Calculated properties

1. clean W(110), surface W atom (bonded to 10 W, and to Cl and W of the adsorbate; 0.1 Å above the adsorbate-free surface's top heavy atom) beside reacted WOCl4 (split into ClOW (on W) and 3 × Cl (on W)), θ = 0.88 nm⁻²: r2SCAN+rVV10 (remark: other products may be lower) shortest W–W bond 2.69 Å, max. W-W bond distance 3.23 Å, surface–adsorbate W–Cl bond length 2.67 Å, W–W(adsorbate) bond length 2.97 Å